DFT results

RbBiSF2 (C2/m) | r2SCAN+rVV10 | formation energy: -2.01 eV per atom
Ga₃Cu₄Ta₆ (#62) | r2SCAN | formation energy: -0.21 eV per atom